DFT results

* (210) Bi(TeO3)I surface [P2_1/c, no. 14], terminated by TeO (out of BiTeO2), with a half-occupied layer of O, Te, a half-occupied layer of I, O, a half-occupied layer of O, a half-occupied layer of I, a half-occupied layer of O, BiO (out of BiTeO2) and Bi beneath: r2SCAN+rVV10 isotropic surface stress f (tensile positive) 0.0 N/m
* Ba2RuH6 [Fm-3m], (331) surface, ending in 2 H over BaH, from the bulk band edges: HSE06 EA 1.1 eV
* ZnSn0.625Si0.375As2 [I-42d, no. 122], substitutionally disordered alloy: r2SCAN+rVV10 mixing energy 10.9 meV/atom, ΔH_mix/[x(1 − x)] 0.186 eV per shared site, density 5.29 g/cm3, excess volume relative to Vegard's law 0.0 %
* (110) MnPd7 surface [Cmmm, no. 65], Pd-terminated, with Pd, Pd and Mn beneath: r2SCAN electron work function 4.7 eV
* 4H-carborundum [P6_3mc, no. 186], N(C)-Be(Si) pair: HSE06 acceptor ionization energy (0/-) 0.49 eV, (0/-) charge transition level below the CBM 2.65 eV
* cubic spinel zinc gallium oxide, V(O) center: HSE06 (remark: further charges may be stable) (2+/0) charge transition level above the VBM 3.09 eV, (2+/0) charge transition level below the CBM 1.31 eV
* H-type lanthanum pyrosilicate [P-1, no. 2], V(O) center, Wyckoff site 2i, x = 0.06, y = 0.98, z = 0.15: DD-RSH-CAM (remark: further charges may be stable) (2+/+) charge transition level above the VBM 3.89 eV, (2+/+) charge transition level below the CBM 4.66 eV, (+/0) charge transition level above the VBM 4.67 eV, donor ionization energy (+/0) 3.88 eV, acceptor ionization energy (0/-) 7.36 eV, (0/-) charge transition level below the CBM 1.19 eV
* diamond cubic Si [Fd-3m], Ga on Si's site next to Ga on Si's site: HSE06 defect magnetic moment μ in the q = 0 state 0 Bohr magnetons, defect magnetic moment μ in the q = -1 state 1 Bohr magnetons, defect magnetic moment μ in the q = -2 state 0 Bohr magnetons